La4Si2O7Se3 (No. 141), P at the Si position | DFT-HSE06 | (-/+) level relative to the valence band maximum 2.64 eV | (-/+) level's depth below the conduction band minimum 0.69 eV
w-aluminum nitride, S at the N position next to Sc at the Al position | PBE0 | (0/+) level relative to the valence band maximum 5.27 eV
huntite-type holmium aluminum borate, N at the O position, atomic position 9e: 0.59, 0, 0.5 | DFT-HSE06 (remark: further charges may be stable; 4f levels left out) | (-/0) level relative to the valence band maximum 2.78 eV | (-/0) level's depth below the conduction band minimum 4.74 eV
rhombohedral BTO, N at the O position | r2SCAN with HSE06 band edges | (2+/3+) level relative to the valence band maximum 1.48 eV | (2+/3+) level's depth below the conduction band minimum 2.48 eV | (-/0) level relative to the valence band maximum 1.65 eV | (-/0) level's depth below the conduction band minimum 2.31 eV
pyrochlore yttrium pyrogermanate (No. 227), Y vacancy | DFT-HSE06 | (0/3+) level relative to the valence band maximum 0.89 eV | (0/3+) level's depth below the conduction band minimum 4.30 eV
Al2CaBa2P4 (No. 12), Ca vacancy | DD-RSH-CAM (remark: further charges may be stable) | (0/2+) level relative to the valence band maximum 0.58 eV | (0/2+) level's depth below the conduction band minimum 0.54 eV | (2-/0) level relative to the valence band maximum 0.78 eV | (2-/0) level's depth below the conduction band minimum 0.34 eV
GaY3S6 (No. 36), Y on the Ga site | DFT-HSE06 (remark: further charges may be stable) | (2-/0) level relative to the valence band maximum 2.68 eV | (2-/0) level's depth below the conduction band minimum 0.42 eV
CuMgP (No. 62), P vacancy | r2SCAN with HSE06 band edges | (0/+) level relative to the valence band maximum 0.46 eV | (0/+) level's depth below the conduction band minimum 0.04 eV
SnHfSi2O7 (No. 5), Hf on the Si site | r2SCAN with HSE06 band edges (remark: further charges may be stable) | (2-/0) level relative to the valence band maximum 3.03 eV | (2-/0) level's depth below the conduction band minimum 1.13 eV
zinc-blende SiGe (No. 216), F at an interstitial site next to O at an interstitial site, modeled as an ordered alloy | DFT-r2SCAN | (-/+) level relative to the valence band maximum 0.20 eV
M-fergusonite lutetium niobate, H at an interstitial site | DD-RSH-CAM | (0/+) level relative to the valence band maximum 4.59 eV | (0/+) level's depth below the conduction band minimum 1.70 eV | (-/0) level relative to the valence band maximum 5.01 eV | (-/0) level's depth below the conduction band minimum 1.29 eV
baddeleyite-type hafnia, oxygen divacancy | PBE0 | (3+/4+) level relative to the valence band maximum 3.53 eV | (2+/3+) level relative to the valence band maximum 3.84 eV | (+/2+) level relative to the valence band maximum 4.00 eV | (0/+) level relative to the valence band maximum 4.50 eV | (-/0) level relative to the valence band maximum 5.30 eV | (2-/-) level relative to the valence band maximum 5.69 eV